Task: estimate the r2SCAN meta-GGA result for interstitial Na at the Frank partial of interstitial type in Si (space group Fd-3m) (Burgers vector 1/3⟨111⟩, line along ⟨110⟩, fault plane (111), core structure: 5/7 ring, with every atom fourfold, one defect per 15.4 Å of line).
Answer: shortest interatomic distance from Na in the bulk crystal (charge state +1) 2.51 Å and Löwdin charge of Na in the bulk, charge state +1 0.76 e